## Cu1 Ga6 Pd2 (P3̄m1)
r²SCAN results
Drude plasma energy ħΩ_p: 7.24 eV
Fermi velocity vF (rms): 10.6 ×10⁵ m/s
ρλ: 10.3 ×10⁻¹⁶ Ω m²
ωp,min: 5.91 eV
ωp,max: 7.82 eV
resistivity–mean free path product along the best axis: 9.02 ×10⁻¹⁶ Ω m²

## Sr3Ga2GeSi (Imm2)
r²SCAN results
Drude plasma energy ħΩ_p: 2.46 eV
Fermi velocity vF (rms): 4.81 ×10⁵ m/s
ρλ: 41.2 ×10⁻¹⁶ Ω m²
ωp,min: 0.99 eV
ωp,max: 3.14 eV
resistivity–mean free path product along the best axis: 24.3 ×10⁻¹⁶ Ω m²

## Ca6 Ir1 Zn2 (P2₁/c)
r²SCAN results
Drude plasma energy ħΩ_p: 2.20 eV
Fermi velocity vF (rms): 3.03 ×10⁵ m/s
ρλ: 33.3 ×10⁻¹⁶ Ω m²
ωp,min: 1.92 eV
ωp,max: 2.37 eV
resistivity–mean free path product along the best axis: 29.0 ×10⁻¹⁶ Ω m²

## Dy1 Pt2 Si2 (I4/mmm)
r²SCAN results
Drude plasma energy ħΩ_p: 5.27 eV
Fermi velocity vF (rms): 5.92 ×10⁵ m/s
ρλ: 11.1 ×10⁻¹⁶ Ω m²
ωp,min: 4.85 eV
ωp,max: 6.02 eV
resistivity–mean free path product along the best axis: 9.06 ×10⁻¹⁶ Ω m²

## C1 Mn2 Si2 Y1 (P4/mmm)
r²SCAN results
Drude plasma energy ħΩ_p: 3.49 eV
Fermi velocity vF (rms): 4.40 ×10⁵ m/s
ρλ: 18.7 ×10⁻¹⁶ Ω m²
ωp,min: 2.92 eV
ωp,max: 4.42 eV
resistivity–mean free path product along the best axis: 12.1 ×10⁻¹⁶ Ω m²

## Sc3CuAu2Zn3 (P-62m)
r²SCAN results
Drude plasma energy ħΩ_p: 4.72 eV
Fermi velocity vF (rms): 5.03 ×10⁵ m/s
ρλ: 12.0 ×10⁻¹⁶ Ω m²
ωp,min: 4.00 eV
ωp,max: 5.90 eV
resistivity–mean free path product along the best axis: 7.56 ×10⁻¹⁶ Ω m²

## Sr2Ag4In5 (Immm)
r²SCAN results
Drude plasma energy ħΩ_p: 4.78 eV
Fermi velocity vF (rms): 7.64 ×10⁵ m/s
ρλ: 17.5 ×10⁻¹⁶ Ω m²
ωp,min: 4.41 eV
ωp,max: 5.09 eV
resistivity–mean free path product along the best axis: 16.4 ×10⁻¹⁶ Ω m²

## Au8 Mg1 (I4/mmm)
r²SCAN results
Drude plasma energy ħΩ_p: 7.36 eV
Fermi velocity vF (rms): 11.2 ×10⁵ m/s
ρλ: 10.6 ×10⁻¹⁶ Ω m²
ωp,min: 7.28 eV
ωp,max: 7.51 eV
resistivity–mean free path product along the best axis: 10.3 ×10⁻¹⁶ Ω m²

## Au5 Bi1 Mn1 (P4/mmm)
r²SCAN results
Drude plasma energy ħΩ_p: 5.03 eV
Fermi velocity vF (rms): 7.64 ×10⁵ m/s
ρλ: 15.9 ×10⁻¹⁶ Ω m²
ωp,min: 4.91 eV
ωp,max: 5.09 eV
resistivity–mean free path product along the best axis: 15.2 ×10⁻¹⁶ Ω m²

## Cu1 Hf1 Mg1 Pt1 (F4̄3m)
r²SCAN results
Drude plasma energy ħΩ_p: 5.31 eV
Fermi velocity vF (rms): 5.88 ×10⁵ m/s
ρλ: 10.5 ×10⁻¹⁶ Ω m²

## HfPtCuZn (F-43m)
r²SCAN results
Drude plasma energy ħΩ_p: 5.13 eV
Fermi velocity vF (rms): 5.58 ×10⁵ m/s
ρλ: 10.8 ×10⁻¹⁶ Ω m²

## Mn1 Mo1 Pt6 (P4/mmm)
r²SCAN results
Drude plasma energy ħΩ_p: 3.65 eV
Fermi velocity vF (rms): 3.80 ×10⁵ m/s
ρλ: 15.3 ×10⁻¹⁶ Ω m²
ωp,min: 2.72 eV
ωp,max: 4.03 eV
resistivity–mean free path product along the best axis: 12.8 ×10⁻¹⁶ Ω m²

## Cu1 Ga1 Mg3 Pt1 Y3 (P6̄)
r²SCAN results
Drude plasma energy ħΩ_p: 3.56 eV
Fermi velocity vF (rms): 3.46 ×10⁵ m/s
ρλ: 15.6 ×10⁻¹⁶ Ω m²
ωp,min: 2.72 eV
ωp,max: 4.83 eV
resistivity–mean free path product along the best axis: 8.84 ×10⁻¹⁶ Ω m²

## Ca1 Pt1 Si2 Zn1 (I4̄m2)
r²SCAN results
Drude plasma energy ħΩ_p: 5.11 eV
Fermi velocity vF (rms): 7.94 ×10⁵ m/s
ρλ: 15.4 ×10⁻¹⁶ Ω m²
ωp,min: 5.06 eV
ωp,max: 5.21 eV
resistivity–mean free path product along the best axis: 14.2 ×10⁻¹⁶ Ω m²

## H9 K1 Re1 Sr1 (Pnma)
r²SCAN results
Drude plasma energy ħΩ_p: 1.01 eV
Fermi velocity vF (rms): 1.94 ×10⁵ m/s
ρλ: 99.1 ×10⁻¹⁶ Ω m²
ωp,min: 0.66 eV
ωp,max: 1.46 eV
resistivity–mean free path product along the best axis: 48.6 ×10⁻¹⁶ Ω m²

## Au2 Ga2 Zn1 (P3̄m1)
r²SCAN results
Drude plasma energy ħΩ_p: 6.07 eV
Fermi velocity vF (rms): 10.1 ×10⁵ m/s
ρλ: 13.9 ×10⁻¹⁶ Ω m²
ωp,min: 6.06 eV
ωp,max: 6.07 eV
resistivity–mean free path product along the best axis: 13.1 ×10⁻¹⁶ Ω m²

## Co2 La1 Zn9 (I4₁/amd)
r²SCAN results
Drude plasma energy ħΩ_p: 2.36 eV
Fermi velocity vF (rms): 2.70 ×10⁵ m/s
ρλ: 26.3 ×10⁻¹⁶ Ω m²
ωp,min: 1.71 eV
ωp,max: 2.63 eV
resistivity–mean free path product along the best axis: 21.7 ×10⁻¹⁶ Ω m²

## CaAu10Al2 (Fmmm)
r²SCAN results
Drude plasma energy ħΩ_p: 4.96 eV
Fermi velocity vF (rms): 7.83 ×10⁵ m/s
ρλ: 16.9 ×10⁻¹⁶ Ω m²
ωp,min: 4.60 eV
ωp,max: 5.20 eV
resistivity–mean free path product along the best axis: 15.1 ×10⁻¹⁶ Ω m²

## Ag2Ga2Al3 (P-1)
r²SCAN results
Drude plasma energy ħΩ_p: 8.60 eV
Fermi velocity vF (rms): 12.3 ×10⁵ m/s
ρλ: 8.52 ×10⁻¹⁶ Ω m²
ωp,min: 7.15 eV
ωp,max: 9.32 eV
resistivity–mean free path product along the best axis: 7.49 ×10⁻¹⁶ Ω m²

## Ag1 Hf2 Ta1 (P4/mmm)
r²SCAN results
Drude plasma energy ħΩ_p: 3.95 eV
Fermi velocity vF (rms): 4.33 ×10⁵ m/s
ρλ: 14.6 ×10⁻¹⁶ Ω m²
ωp,min: 2.41 eV
ωp,max: 4.53 eV
resistivity–mean free path product along the best axis: 11.4 ×10⁻¹⁶ Ω m²

## Al5 Ni3 Zr2 (Cmc2₁)
r²SCAN results
Drude plasma energy ħΩ_p: 3.10 eV
Fermi velocity vF (rms): 3.79 ×10⁵ m/s
ρλ: 20.3 ×10⁻¹⁶ Ω m²
ωp,min: 1.44 eV
ωp,max: 4.57 eV
resistivity–mean free path product along the best axis: 9.77 ×10⁻¹⁶ Ω m²

## HgSn4Se8 (R-3m)
r2SCAN+rVV10 results
Drude plasma energy ħΩ_p: 3.42 eV
Fermi velocity vF (rms): 7.01 ×10⁵ m/s
ρλ: 31.5 ×10⁻¹⁶ Ω m²
ωp,min: 2.78 eV
ωp,max: 3.70 eV
resistivity–mean free path product along the best axis: 27.0 ×10⁻¹⁶ Ω m²

## C2 Sc2 V1 (C2/c)
r²SCAN results
Drude plasma energy ħΩ_p: 2.52 eV
Fermi velocity vF (rms): 2.74 ×10⁵ m/s
ρλ: 22.2 ×10⁻¹⁶ Ω m²
ωp,min: 2.21 eV
ωp,max: 3.02 eV
resistivity–mean free path product along the best axis: 16.0 ×10⁻¹⁶ Ω m²

## As2 Ba1 Fe1 Ni1 (I4̄m2)
r²SCAN results
Drude plasma energy ħΩ_p: 2.33 eV
Fermi velocity vF (rms): 2.64 ×10⁵ m/s
ρλ: 25.6 ×10⁻¹⁶ Ω m²
ωp,min: 1.61 eV
ωp,max: 2.61 eV
resistivity–mean free path product along the best axis: 20.2 ×10⁻¹⁶ Ω m²

## La2Ni3ZnSi4 (P-4m2)
r²SCAN results
Drude plasma energy ħΩ_p: 4.36 eV
Fermi velocity vF (rms): 5.58 ×10⁵ m/s
ρλ: 14.9 ×10⁻¹⁶ Ω m²
ωp,min: 2.64 eV
ωp,max: 5.01 eV
resistivity–mean free path product along the best axis: 11.4 ×10⁻¹⁶ Ω m²

## In1 O1 Sc3 (Imma)
r²SCAN results
Drude plasma energy ħΩ_p: 2.02 eV
Fermi velocity vF (rms): 2.49 ×10⁵ m/s
ρλ: 32.0 ×10⁻¹⁶ Ω m²
ωp,min: 1.61 eV
ωp,max: 2.27 eV
resistivity–mean free path product along the best axis: 27.0 ×10⁻¹⁶ Ω m²

## Ag1 Pd2 Te3 (P3̄m1)
r²SCAN results
Drude plasma energy ħΩ_p: 1.75 eV
Fermi velocity vF (rms): 3.68 ×10⁵ m/s
ρλ: 73.6 ×10⁻¹⁶ Ω m²
ωp,min: 1.14 eV
ωp,max: 1.98 eV
resistivity–mean free path product along the best axis: 60.5 ×10⁻¹⁶ Ω m²

## Al3 Mg1 Y4 (P4/mmm)
r²SCAN results
Drude plasma energy ħΩ_p: 3.33 eV
Fermi velocity vF (rms): 4.65 ×10⁵ m/s
ρλ: 21.8 ×10⁻¹⁶ Ω m²
ωp,min: 3.31 eV
ωp,max: 3.34 eV
resistivity–mean free path product along the best axis: 21.2 ×10⁻¹⁶ Ω m²

## Ag2 In1 Se4 Te1 (I4̄m2)
r²SCAN results
Drude plasma energy ħΩ_p: 4.47 eV
Fermi velocity vF (rms): 7.67 ×10⁵ m/s
ρλ: 22.8 ×10⁻¹⁶ Ω m²
ωp,min: 1.50 eV
ωp,max: 5.37 eV
resistivity–mean free path product along the best axis: 16.2 ×10⁻¹⁶ Ω m²

## Y3Ni4P4 (Immm)
r²SCAN results
Drude plasma energy ħΩ_p: 2.90 eV
Fermi velocity vF (rms): 3.54 ×10⁵ m/s
ρλ: 21.5 ×10⁻¹⁶ Ω m²
ωp,min: 1.37 eV
ωp,max: 3.50 eV
resistivity–mean free path product along the best axis: 15.6 ×10⁻¹⁶ Ω m²

## Ag1 Au1 S2 Te2 (P2/c)
r2SCAN+rVV10 results
Drude plasma energy ħΩ_p: 0.62 eV
Fermi velocity vF (rms): 3.06 ×10⁵ m/s
ρλ: 401 ×10⁻¹⁶ Ω m²
ωp,min: 0.52 eV
ωp,max: 0.73 eV
resistivity–mean free path product along the best axis: 318 ×10⁻¹⁶ Ω m²

## Co3 Nb1 Ti4 (Pmmm)
r²SCAN results
Drude plasma energy ħΩ_p: 4.27 eV
Fermi velocity vF (rms): 3.61 ×10⁵ m/s
ρλ: 10.5 ×10⁻¹⁶ Ω m²
ωp,min: 3.66 eV
ωp,max: 4.90 eV
resistivity–mean free path product along the best axis: 8.36 ×10⁻¹⁶ Ω m²